We ran r²SCAN on the (01-18) surface plane of GeSb3Se6 (space group R3, #146) and found that its surface energy is 0.11 J/m2. We ran r2SCAN+rVV10 on the (201) surface of Zr5N2 (space group C2/c) and found that its surface energy is 2.38 J/m2.